Computed values

According to r2SCAN+rVV10, the band of the rock of CH3 bonded to Al (5 modes per cell) at the reacting site after the step O-SiMe3* + Al2Me6 → O-Al2Me5* + SiMe4 (earlier: SiMe3(NMe2) binds at O-H and loses NMe2 as HNMe2) on hydroxylated α-cristobalite SiO<sub>2</sub>(101) (single silanols, 4.9 OH/nm²) (1.6 nm² cell) (remark: such values missed their lab check in r2SCAN+rVV10; the product may have lower forms; less sure, as it couples to atoms that were held) has a minimum harmonic wavenumber among the band's modes of 570 1/cm, a ν̃_harm of the band's highest-wavenumber component of 633 1/cm, a band position in the harmonic approximation with the electric vector perpendicular to the surface of 614 1/cm and a harmonic wavenumber for an electric field parallel to the surface of 619 1/cm.